r2SCAN predicts that Ba2AgZn4Ge3 (P-4m2) has a ΔHf of -0.39 eV per atom.
r2SCAN gives Fe3Pd5 (Cmmm) a ΔHf of -0.13 eV per atom.
r2SCAN+rVV10 gives C12H15BN2 (P2_1/m) a ΔHf of -0.05 eV per atom.
r2SCAN+rVV10 predicts that C15H16N2OS (P2_1) has a ΔHf of -0.05 eV per atom.
r2SCAN+rVV10 predicts that Sn2ICl3 (C2/m) has a ΔHf of -0.99 eV per atom.
r2SCAN predicts that SrIr2GaSi (P4/nmm) has a ΔHf of -0.83 eV per atom.
r2SCAN gives Ca5MgCu2 (Immm) a ΔHf of 0.02 eV per atom.
r2SCAN+rVV10 gives SnSiTe3 (C2/m) a ΔHf of -0.10 eV per atom.
r2SCAN+rVV10 predicts that Sn5PTe4 (Imm2) has a ΔHf of -0.18 eV per atom.
r2SCAN gives KEuMo2O8 (P-1) a ΔHf of -2.49 eV per atom.
r2SCAN gives La9In2Al (P4/mmm) a ΔHf of -0.33 eV per atom.
r2SCAN gives FeNi3 (I4/mmm) a ΔHf of -0.10 eV per atom.